At the HSEsol level, LiTl2AgTe4 in I-42m shows a formation enthalpy of -0.26 eV/atom.

According to HSEsol, Na3Nb3Se2S4 in P-62m has a formation enthalpy of -1.33 eV/atom.

At the rev-vdW-DF2 level, LaHBr2 in P63/mmc shows a formation enthalpy of -1.65 eV/atom.

According to r2SCAN+rVV10, NaGaSe2 in I-42d has a formation enthalpy of -1.00 eV/atom.

According to r2SCAN+D4, ScH2(BH4) in Pban has a formation enthalpy of -0.36 eV/atom.

According to r2SCAN+U, KAgCrF6 in P2/m has a formation enthalpy of -2.48 eV/atom.

According to r²SCAN, RbPaF6 in Fm-3m has a formation enthalpy of -3.83 eV/atom.

At the PBE level, Y3Mg3MnGe2 in P-62m shows a formation enthalpy of -0.45 eV/atom.